Crystal, Case, Theory, Remark, Result
Ru at the Σ9 (114)[1-10] symmetric tilt grain boundary in fcc Cu, one solute atom per 1.08 nm², r2SCAN, not checked against measurements, "surface segregation energy from a substitutional site in bulk Cu, solute at its most stable site on either fracture surface (negative if bound) 0.16 eV"
Mg at the Cu(111)/Al-terminated wurtzite AlN(0001) coincidence interface, "areal solute density 1/0.72 nm⁻², commensurate 13:9 surface cells, θ = 13.9°, ε(AlN) = -2.2%, -2.2%", r2SCAN, "not checked against measurements; an idealized interface, with no sites tried inside the AlN; the conductor would break within itself first", "surface segregation energy, substitutional solute in bulk Cu to the Cu fracture surface, negative if bound -0.59 eV"
Pt at the coincidence heterointerface of Cu(111) on Si-terminated 3C-SiC(111), "areal solute density 1/0.72 nm⁻², commensurate 13:9 surface cells, θ = 13.9°, ε(SiC) = -1.4%, -1.4%", r2SCAN, "not checked against measurements; an idealized interface, with no sites tried inside the SiC; the conductor would break within itself first", "surface segregation energy, substitutional solute in bulk Cu to the Cu fracture surface, negative if bound -0.17 eV"
"Ca at the Cu/β-Si3N4 coincidence phase boundary, (111) plane of Cu against (0001) plane of β-Si3N4", "areal solute density 1/0.50 nm⁻², commensurate 9:1 surface cells, θ = 0°, ε(Si3N4) = -0.3%, -0.3%", r2SCAN, "not checked against measurements; an idealized interface, with no sites tried inside the Si3N4; the conductor would break within itself first; the fracture surfaces are metastable", "surface segregation energy, substitutional solute in bulk Cu to the Cu fracture surface, negative if bound -3.54 eV"